[PBEsol] Mo2 Ru3 W3 in No. 6, under 20 GPa: density of states within about 0.2 eV of the Fermi energy = 0.935 states/eV per atom
[PBEsol] Al2 C3 Ti2 in No. 12, +6.75% [001]/[010] shear strain: density of states within about 0.2 eV of the Fermi energy = 0.351 states/eV per atom, strain energy per atom = 15.38 meV per atom, tangential stress = 6.499 GPa
[PBEsol] Nb1 Pt3 in No. 59, under biaxial strain of +0.5% in the (001) plane: density of states within about 0.2 eV of the Fermi energy = 0.602 states/eV per atom, strain energy per atom = 1.064 meV per atom, mean biaxial stress (tension positive) = 2.344 GPa
[LDA] Al2 Cu1 Ti2 in No. 107: density of states within about 0.2 eV of the Fermi energy = 0.680 states/eV per atom
[mBEEF] B2 PbS: density of states within about 0.2 eV of the Fermi energy = 0.207 states/eV per atom, mean Fermi velocity ⟨v_F⟩ = 3.532 10⁵ m/s
[BEEF-vdW] Cu1 La2 N3 in No. 71: density of states within about 0.2 eV of the Fermi energy = 0.712 states/eV per atom, largest single-site spin moment (m_max) = 0.000 Bohr magnetons
[LDA (VWN)] Al1 Au1 B4 in No. 191, at the lattice parameters of MgAuB4: density of states within about 0.2 eV of the Fermi energy = 0.163 states/eV per atom
[HSEsol] S6 Sn1 Ta1 Zr1 in No. 8: density of states within about 0.2 eV of the Fermi energy = 0.201 states/eV per atom
[LDA] Al4 Pt3 Ru1 in No. 123: density of states within about 0.2 eV of the Fermi energy = 0.284 states/eV per atom
[PBEsol] Ge2 Mo1 Te4 in No. 12: density of states within about 0.2 eV of the Fermi energy = 0.434 states/eV per atom
[PBEsol] Mo2AlN in P63/mmc: density of states within about 0.2 eV of the Fermi energy = 0.790 states/eV per atom
[r²SCAN+rVV10] TiIr in P4/mmm, -0.8% uniaxial strain along [110]: density of states within about 0.2 eV of the Fermi energy = 0.871 states/eV per atom, mean Fermi velocity ⟨v_F⟩ = 4.525 10⁵ m/s, strain energy per atom = 0.485 meV per atom, σ_uniaxial (tensile > 0) = -1.477 GPa
[SG4] As3 Ge1 Hf2 in No. 115: density of states within about 0.2 eV of the Fermi energy = 0.316 states/eV per atom
[WC] L12 PdCu3 in No. 221, uniaxial strain ∥ [111]: -3%: density of states within about 0.2 eV of the Fermi energy = 0.345 states/eV per atom, mean Fermi velocity ⟨v_F⟩ = 7.133 10⁵ m/s, strain energy per atom = 7.790 meV per atom, σ_uniaxial (tensile > 0) = -6.834 GPa
[PBEsol+SOC] Mg3NbAu4 in P4/mmm: density of states within about 0.2 eV of the Fermi energy = 0.422 states/eV per atom
[LDA] ZrAl3-type Pd3In in No. 139, under biaxial strain of +0.5% in the (001) plane (remark: doubtful: the average over energy may be far from the value at the Fermi level itself, and can even change the other way): density of states within about 0.2 eV of the Fermi energy = 0.432 states/eV per atom
[r²SCAN+SOC] Ca1 Ga1 La1 Sn1 in No. 38: density of states within about 0.2 eV of the Fermi energy = 0.448 states/eV per atom, mean Fermi velocity ⟨v_F⟩ = 3.280 10⁵ m/s
[HSE06] Cr3Au5 in Cmmm, at 6 GPa (remark: not the ground state): density of states within about 0.2 eV of the Fermi energy = 0.272 states/eV per atom, DOS spin polarization near E_F = -4.54 %, largest single-site spin moment (m_max) = 4.138 Bohr magnetons
[r2SCAN] In1 Pt7 in No. 225 (remark: doubtful): density of states within about 0.2 eV of the Fermi energy = 1.044 states/eV per atom
[LDA] Cr1 P8 V1 in No. 5: density of states within about 0.2 eV of the Fermi energy = 0.336 states/eV per atom
[LDA] Fe2Ni5Zn in I4/mmm: density of states within about 0.2 eV of the Fermi energy = 0.974 states/eV per atom, DOS spin polarization near E_F = -35.87 %, largest single-site spin moment (m_max) = 2.361 Bohr magnetons
[PBEsol] Ba1 Fe2 La1 O5 in No. 123, ISPIN = 1: density of states within about 0.2 eV of the Fermi energy = 1.280 states/eV per atom
[WC] Ag1 Ni1 Pd6 in No. 123, uniaxial strain ∥ [001]: +1%: density of states within about 0.2 eV of the Fermi energy = 1.520 states/eV per atom, DOS spin polarization near E_F = -40.11 %, largest single-site spin moment (m_max) = 0.788 Bohr magnetons
[r2SCAN] Ge1 Hf1 O6 Sc2 in No. 187, at the lattice parameters of CdSc2HfO6: density of states within about 0.2 eV of the Fermi energy = 0.108 states/eV per atom
[PBEsol] TaAg2Al5 in I4/mmm: density of states within about 0.2 eV of the Fermi energy = 0.320 states/eV per atom, VRH shear modulus G = 55.68 GPa, VRH Young's modulus = 142.6 GPa, second-order elastic constant C11 = 182.6 GPa, second-order elastic constant C12 = 103.6 GPa, second-order elastic constant C13 = 76.00 GPa
[PBEsol] TiPt2CoGe2 in P-6m2: density of states within about 0.2 eV of the Fermi energy = 0.946 states/eV per atom, DOS spin polarization near E_F = -10.98 %, largest single-site spin moment (m_max) = 0.518 Bohr magnetons
[r2SCAN] Pd2NiSi4 in C2/m, +1.6% uniaxial strain along [100]: density of states within about 0.2 eV of the Fermi energy = 0.324 states/eV per atom, strain energy per atom = 1.171 meV per atom, σ_uniaxial (tensile > 0) = 1.528 GPa
[PBEsol] Au1 In4 in No. 88, at the lattice parameters of AuSn4: density of states within about 0.2 eV of the Fermi energy = 0.421 states/eV per atom
[LDA] SrMg5Sn2O in Cm: density of states within about 0.2 eV of the Fermi energy = 0.328 states/eV per atom
[r2SCAN] Cu1 Pd2 Sn1 in No. 225: density of states within about 0.2 eV of the Fermi energy = 0.371 states/eV per atom, mean Fermi velocity ⟨v_F⟩ = 9.533 10⁵ m/s
[r2SCAN] Ag4CuNiSn2 in Pm, +0.5% uniaxial strain along [100]: density of states within about 0.2 eV of the Fermi energy = 0.337 states/eV per atom
[r2SCAN] Hf1 Pd3 in No. 221: density of states within about 0.2 eV of the Fermi energy = 0.179 states/eV per atom, mean Fermi velocity ⟨v_F⟩ = 3.739 10⁵ m/s, VRH shear modulus G = 93.29 GPa, VRH Young's modulus = 242.1 GPa, second-order elastic constant C11 = 298.7 GPa, second-order elastic constant C12 = 149.4 GPa